Computed values

Formula & Symmetry & Case & Method & Remark & Result \\
\hline
(10$\bar{1}$0) Hf$_{3}$Ir$_{3}$GaGe$_{2}$ surface & P$\bar{6}$2m & 5.6 Å film & PBEsol & - & specific surface energy 2.67 J m⁻² \\
(100) ordered Cd$_{0.4}$Hg$_{0.4}$Zn$_{0.2}$Te surface & I$\bar{4}$m2 & 4.5 Å film & r²SCAN+D3(BJ)-ATM & - & valence band maximum below the vacuum level 5.32 eV \\
Fr$_{2}$PdH$_{6}$ & Fm$\bar{3}$m & - & PBEsol & without LO-TO splitting & ω$_{max}$(Γ) 1943 1/cm \\
K$_{2}$B$_{2}$S$_{7}$ & P$\bar{1}$ & $\mathrm{Vac_{S}}^{×}$ (site 2 of 4), 44-atom cell, from the pure elements & PBEsol & doubtful: it relaxed to a cell whose proportions differ from the given one's by over 8% & energy of formation 0.83 eV \\
TaPt & Pmma & $\mathrm{Zn_{Pt}}$, 1 in 16 & PBEsol & - & substitution energy E$_{sub}$ 1.41 eV \\
Ca$_{2}$Rh$_{3}$CuSb$_{4}$ & P$\bar{4}$m2 & $\mathrm{H_{i}}^{×}$, 30-atom cell, from the pure elements & r2SCAN & - & energy of formation 0.21 eV \\
Fe$_{2}$Co & I4/mmm & - & r2SCAN & - & DOS near E$_{F}$ (about ±0.2 eV) 0.339 states/eV per atom; average band velocity magnitude at E$_{F}$ 6.125 10⁵ m/s; spin polarisation in the vicinity of the Fermi level -23.91 %; highest spin moment of any atom 2.941 Bohr magnetons \\
(10$\bar{1}$0) Au$_{3}$CuIn$_{2}$Sn$_{6}$ surface & P$\bar{3}$m1 & 11.4 Å film & rev-vdW-DF2 & - & DOS near E$_{F}$ (about ±0.2 eV) 0.405 states/eV per atom \\
Hf4MnRh3 & P4/mmm & Ni substituting for Rh (next to 8 Hf and 6 Rh), 1 in 12 & PBEsol & - & a-axis length 3.197 angstrom; lattice constant c 12.78 angstrom; mean dopant–neighbour distance over the 14 closest atoms 2.950 angstrom; change in cell volume per atom -0.541 % \\
ordered Mg$_{0.375}$Cd$_{0.25}$Zn$_{0.375}$O & Cm & $\mathrm{N_{O}}$ (site 4 of 8), 1 in 16 & r2SCAN & - & substitution energy E$_{sub}$ 5.66 eV \\
Zr$_{2}$Co$_{2}$Al & Immm & - & r2SCAN & - & DOS near E$_{F}$ (about ±0.4 eV) 0.836 states/eV per atom \\
SrPb4Se5 & Immm & - & PET-OMAD-S (machine-learned potential) & - & enthalpy of formation -0.84 eV/atom \\